DFT results

We ran PET-OMAD-S (machine-learned potential) on the (110) TaOs₂Al surface (Fm3̄m, No. 225) (film thickness 8.7 Å) and found that its γ_surf is 2.97 J/m2.